With HSE06, we obtain for Cu₃Bi in #139 (on the lattice of Ni3Bi) (remark: doubtful: it relaxed to a cell whose proportions differ from the given one's by over 8%) a calculated band-gap energy of 0.00 eV. With HSEsol, we obtain for V₂Al in #69 a calculated band-gap energy of 0.00 eV. With HSE06+D3(BJ), we obtain for Ag₂S₃ in #166 (at 2.5 GPa) a calculated band-gap energy of 0.00 eV. Calculations on PbSn₄HgSe₆ in #10 (+1% biaxial strain in the (010) plane) with HSE06 yield a calculated band-gap energy of 0.00 eV. With r²SCAN+D3(BJ), we obtain for C₄Cl₆ in #12 a calculated band-gap energy of 4.46 eV. With TM, we obtain for VCd₁₂ in #204 a calculated band-gap energy of 0.00 eV. Calculations on Zr₄TaN₄ in #87 with r²SCAN+rVV10 yield a calculated band-gap energy of 0.00 eV. With PBEsol+D3(BJ), we obtain for In₂Ga₅P₅Sb₂ in #160 (at 1.5 GPa) a calculated band-gap energy of 0.00 eV. With PBEsol, we obtain for Co₄Ga₃Sn in #123 (-1.5% uniaxial strain along [100]) a calculated band-gap energy of 0.00 eV. With rMGGAC, we obtain for Rb3TaS4 in I-43m a calculated band-gap energy of 3.36 eV. With rev-vdW-DF2, we obtain for Pb₃CdSe₄ in #38 (at 3 GPa) a calculated band-gap energy of 0.25 eV. With HSE06+D3, we obtain for C₁₁H₁₇NSe₃ in #1 (remark: doubtful: the cell isn't fully relaxed) a calculated band-gap energy of 3.68 eV.